Calculated properties

1. gas-phase dissociation InHEt⁻ → InH + C2H5⁻: ωB97M-V//ωB97X-D3(BJ) (remark: not checked against measurements) fragmentation energy at 0 K 2.46 eV
2. amorphous Zr41Si11N48 with one added Al atom, inserted into the largest voids, then relaxed, average over sites: PBEsol on r²SCAN geometries (remark: the same calculation in r2SCAN missed its lab check; a learned potential made the glass; the glass settled further at some sites; single hops understate the barrier to diffusion) energy barrier of the most facile single hop 1.41 eV, transition-state solution energy for the easiest hop, relative to bulk aluminum 1.05 eV
3. slab model of the orthorhombic Pca21 ZrO2 (011) surface (free-standing, 6 cation layers), polarized along c, with F⁻ adsorbates on the positive surface and fluorine substituted for oxygen on the negative, each at a coverage of 1 per 38 Å²: r²SCAN+rVV10 (remark: not checked against measurements) cation Bader charge averaged over cation layer 1 (layer 1 at the positive polar face) 2.65 e, cation Bader charge averaged over cation layer 2 (layer 1 at the positive polar face) 2.66 e, cation Bader charge averaged over cation layer 3 (layer 1 at the positive polar face) 2.68 e, cation Bader charge averaged over cation layer 4 (layer 1 at the positive polar face) 2.67 e, cation Bader charge averaged over cation layer 5 (layer 1 at the positive polar face) 2.70 e, cation Bader charge averaged over cation layer 6 (layer 1 at the positive polar face) 2.63 e
4. Mg/Mo co-substituted wurtzite GaN with cation-site fractions of 12.5% Mg and 4.17% Mo, stress-free, Ga40Mg6Mo2N48 SQS supercell, one configuration: GGA-PBEsol (remark: not checked against measurements) ε⊥(0) relative to c at fixed strain 11.48, static dielectric constant along c at fixed strain 13.51
5. W substituting for Si at the (110) twin boundary in MnP-type NiSi, 2.94 solute atoms per nm²: PBEsol + Landauer transport (remark: the same calculation in r2SCAN missed its lab check on pure metals' clean boundaries; may not be converged) impurity-induced excess boundary resistance (resistance × area) 0.73 fΩ m², AR 1.88 fΩ m², R̄ 53.7 %, Landauer G/A 0.2856 ×10¹⁵ S/m²
6. bare W(110), ordered monolayer of the phosphonic acid C8H19O3P (R-PO(OH)2 → RPO3* + H2, R = octyl), 4.04 molecules per nm², 2 per cell: r²SCAN+rVV10 on rev-vdW-DF2 geometries (remark: this kind of calculation missed its lab check; such changes were mostly too negative) work function shift ΔΦ on coating -1.73 eV
7. SiH3CH3 adsorbed on Si-terminated ZrSi2(021) (axes c < a < b): detailed balance with unit sticking on rev-vdW-DF2 (remark: this method missed its lab check on binding energies) common logarithm of the desorption rate coefficient k_des in s⁻¹ at 200 °C 11.1, common logarithm of the desorption rate coefficient k_des in s⁻¹ at 300 °C 11.7, common logarithm of the desorption rate coefficient k_des in s⁻¹ at 400 °C 12.2
8. amorphous InGaZnO4 with a low mass density of 5.53 g cm⁻³, In atom (with a share of the trapped electrons; neighbours O at 2.13, 2.19, 2.20 and 2.31 Å; nearest metal Zn at 2.52 Å; 3.7 Å from the defect) at an O vacancy holding one H (charge -1; as H on metal; the missing O was bonded to 1 In, 2 Ga and 1 Zn; nearest metals Ga at 1.8 Å, In at 2.5 Å, Ga at 2.5 Å, Zn at 2.7 Å and Zn at 2.9 Å): r²SCAN (remark: not checked against measurements; a learned potential made the glass; it may ionize in a larger cell; metals trap two of the electrons, and in HSE06 such forms are almost never as stable as charge +1; includes a lasting rearrangement of the glass; without the cell's charged background, about 0.2 eV higher per unit of positive charge; with the core hole its sign may differ) initial-state In 1s core-level shift (CLS) from the mean In binding energy in the defect-free film -0.56 eV, initial-state In 1s core-level binding energy shift relative to the same atom in the defect-free structure -0.42 eV
9. amorphous Ti37Al27C36 with one added Na atom, inserted into the largest voids, then relaxed, average over sites: r²SCAN (remark: not checked against measurements; a learned potential made the glass; the glass settled further at some sites) incorporation energy with respect to bulk Na 1.84 eV
10. O at the coincidence interface of Mo(110) with β-Si3N4(0001), one solute atom per 1.05 nm², matched at 15:2 surface cells, rotated by 19.5°, Si3N4 strained by 3.6% and 1.5%: r²SCAN (remark: not checked against measurements; an idealized interface, with no sites tried inside the Si3N4; the fracture surfaces are metastable; includes a transfer of charge that parted faces wouldn't have) ΔEFS of an interstitial solute, bulk Mo site to Si3N4 fracture surface (negative if bound) -0.83 eV
11. cubic BAs [F-43m], Ge on B's site, charge +1, no free-carrier scattering, 1e20 defects/cm³: PBEsol (partly with r²SCAN force constants) + T-matrix and Boltzmann transport (remark: the same calculation in r2SCAN missed its lab check on dopants that give free carriers; from a small supercell, whose images affect the defect strongly) lattice thermal conductivity suppression (1 − κL/κL,0) at 300 K 85 %, 1/κ_defective − 1/κ_pristine at 300 K 4.4 m K/kW
12. Zr on Hf's site in free-standing monolayer 1T-HfSe2: dielectric-dependent range-separated hybrid r²SCAN thermodynamically stable charge state with the Fermi level at mid-gap 0.00 e, lone stable charge state 0.00 e
13. a-In–Ga–Zn–O with cation ratio In:Ga:Zn = 1:4:1, Ga atom (neighbours O at 1.80, 1.84 and 1.87 Å; nearest metal Ga at 2.94 Å; 1.86 Å from the defect) with the most spin in its sphere at an O vacancy (charge +1; the missing O was bonded to 1 In and 2 Ga; nearest metals Ga at 1.8 Å, Ga at 1.9 Å, In at 2.2 Å, Ga at 3.0 Å and Ga at 3.2 Å): LAK on r²SCAN geometries (remark: a learned potential made the glass; this form is never the stable one in HSE06) atomic s spin population ρs in the PAW sphere 0.060 electrons, p-electron spin moment of the atom within its PAW sphere 0.087 electrons, d contribution to the atomic spin moment inside the PAW sphere 0.014 electrons
14. Zn/Si co-substituted wurtzite AlN with cation-site fractions of 16.7% Zn and 16.7% Si, (0001) epitaxial film, +1% biaxial strain, alloy modeled by one Al32Zn8Si8N48 SQS: r²SCAN (remark: not checked against measurements) ε⊥(0) relative to c at fixed strain 8.81, static dielectric constant along c at fixed strain 9.88
15. chlorinated rutile TiO2(110), with 2.6 terminal Cl and 2.6 bridging Cl per nm², surface Ti atom (bonded to 4 O and 2 Cl; 2.6 Å below the surface's top heavy atom): HSE06 ΔSCF on r²SCAN+rVV10 geometries (remark: its lab check passed, but had no case like this; its calibration, in a metal, may not carry over; less sure, as electrons probably drifted into a level that the hole pulls down; less sure for a transition metal in a compound) Ti 2p3/2 CEBE (vs. vacuum, calibrated to one measured line) 464.51 eV
16. reaction Ti(N(CH3)2)2Cl* + Al(CH3)2Cl2* → Ti(N(CH3)2)2(CH3)Cl* + Al(CH3)Cl2* on Al-terminated Al3Ti(110): rev-vdW-DF2 (remark: this method missed its lab check; only an estimate, as no saddle converged) E_act vs. separately adsorbed reactants 1.37 eV
17. a-In–Ga–Zn–O with cation ratio In:Ga:Zn = 1:3:6, O atom (bonded to 2 Ga and 2 Zn; 3.21 Å from the defect) at an O vacancy (charge +2; the missing O was bonded to 1 In and 2 Zn; nearest metals In at 2.3 Å, Zn at 2.6 Å, Zn at 2.9 Å, Zn at 2.9 Å and Zn at 3.1 Å): HSE06 on r²SCAN geometries (remark: such values missed their lab check; a learned potential made the glass) ¹⁷O quadrupole coupling C_Q (eQV_zz/h) -1.62 MHz
18. step in which adsorbed H2O and adsorbed Cl react to give adsorbed HCl and adsorbed OH on Al/Ni-terminated NiAl(110): harmonic transition-state theory on RPBE//rev-vdW-DF2 (remark: a lower minimum lies just before the saddle) log10 k_fwd (s⁻¹ per site, unit coverages) at 200 °C 7.8, log10 k_fwd (s⁻¹ per site, unit coverages) at 300 °C 8.8, log10 k_fwd (s⁻¹ per site, unit coverages) at 400 °C 9.5
19. elementary step W(CH3)4* + * → W(CH3)3* + CH3* on tetragonal WSi2(112) with Si termination: harmonic transition-state theory on RPBE//rev-vdW-DF2 (remark: no saddle, as the path falls straight to the products) log10 kf(200 °C) in s⁻¹ 12.2, log10 kf(300 °C) in s⁻¹ 12.3, log10 kf(400 °C) in s⁻¹ 12.4, 300 °C reverse rate constant per site at unit coverages, log10(k/s⁻¹) -1.1
20. gas-phase reaction OCHCHCO → CHCHO + CO: optB88-vdW//PBE0-D3(BJ) (remark: not checked against measurements; a species has a lower, rearranged form) reaction enthalpy at 298 K 340.4 kJ/mol
21. Zn/Si co-substituted wurtzite AlN with cation-site fractions of 8.33% Zn and 8.33% Si, no applied stress, one quasirandom Al40Zn4Si4N48 supercell, lowest-energy route found for polarity inversion of 48 f.u., path unconstrained: GGA-PBEsol (remark: not checked against measurements) ferroelectric switching barrier 86.8 meV per formula unit
22. isolated Mn atom adsorbed at the B-type ledge of Cu(111) (triangular microfacet geometry): transition-state theory on r²SCAN+rVV10 (remark: this method missed its lab check on barriers; the prefactor is assumed, and may be tenfold off) push-out rate per path for descending the step at 25 °C 6.1e+08 s⁻¹, push-out rate per path for descending the step at 100 °C 3e+09 s⁻¹, push-out rate per path for descending the step at 250 °C 1.8e+10 s⁻¹, push-out rate per path for descending the step at 400 °C 4.9e+10 s⁻¹
23. gas-phase electron-impact dissociative ionization e + FeH(CO)3 → Fe(CO)3⁺ + H + 2e: PBE0-D3(BJ)//ωB97X-D3(BJ) (remark: not checked against measurements) thermochemical threshold at 0 K 9.56 eV
24. organosilicate glass (SiCOH) with CH2 as a quarter of its bridges (modelled as Si32C16O48H32), one Xe atom, at one cell's lowest site, centred 3.41 Å from the nearest atom of the undisturbed glass, closest contact Xe to H 3.42 Å: r²SCAN+rVV10 (remark: not checked against measurements; the glass is a bond-switching model) binding energy of the dissolved species in the host (free gas as zero, negative if bound) -0.39 eV, zero-point energy (ZPE) contribution to the energy of solution 0.00 eV
25. benzaldehyde adsorbed on Si(100)-(2×1), with one H on each dimer atom, molecular adsorbate, areal density 0.85 nm⁻²: HSE06-D3//r²SCAN+rVV10 (remark: not checked against measurements; at best metastable, as a reacted form is lower in r2SCAN+rVV10) ΔE_ads (negative means binding) -0.48 eV
26. clean RuAl(110), C atom (bonded to 2 H and 2 C) of intact adsorbed CpH, 1.00 nm⁻² coverage: PBEsol ΔSCF on r²SCAN+rVV10 geometries (remark: not checked against measurements) core-level C 1s binding-energy shift (relative to C bonded to 2 H and 2 C in gaseous CpH, after adding the adsorbate-free surface's work function) -1.81 eV
27. the gas-phase ion-pair formation e⁻ + IrHCl3 → IrCl3⁺ + H⁻ + e⁻: ωB97M-V//ωB97X-D3(BJ) (remark: not checked against measurements; a ground state's spin is unsure) thermochemical threshold at 0 K 11.43 eV
28. germanium-alloyed rutile TiO2 containing 1 Ge in place of Ti per 8 formula units, (110) epi layer, fully strained to RuO2, sp. gr. C1m1: DD-PBE0 on r²SCAN+rVV10 geometries (remark: not checked against measurements; for one orientation of the dopants) computed Eg 3.17 eV
29. wurtzite GaN:Zn (18.8% of cation sites) with compensating N vacancies (6.25% of N sites), zero external stress, random alloy modelled by one Ga39Zn9N45 SQS, no domain walls: r²SCAN+rVV10 (remark: not checked against measurements) stress-form piezoelectric constant (e33) 0.85 C m⁻², stress-form piezoelectric constant (e31) -0.46 C m⁻², stress-form piezoelectric constant (e15) -0.30 C m⁻², effective piezoelectric stress coefficient e31,f of a clamped film -0.70 C m⁻²
30. W-decorated Σ11 (113)[1-10] STGB of FCC Rh, solute coverage 1.19 atoms/nm²: GGA-PBEsol (remark: the same calculation in r2SCAN missed its lab check; the solute's site lies off the boundary plane) segregation energy at the most favorable segregation site, referenced to the lowest-energy bulk Rh site (negative means segregation is favorable) -0.01 eV
31. CH2CNC* → CH2C* + CN* on Co/Si-terminated CoSi(100): r²SCAN+rVV10//rev-vdW-DF2 (remark: the same calculation in rev-vdW-DF2 missed its lab check; the slab's lower magnetic state isn't used) barrier height from the adsorbed reactant to the transition state 1.13 eV
32. bare Si(001)-2×1 surface, reaction S (adatom) + Si (top layer) → S (top layer) + Si (adatom) (an adatom's exchange into the top layer), periodic surface cell, 2.36 nm²: rev-vdW-DF2//r²SCAN+rVV10 (remark: not checked against measurements; a bare dimer is flat rather than buckled in some state; its electronic state is in doubt) reaction barrier 1.69 eV, reverse activation energy 0.80 eV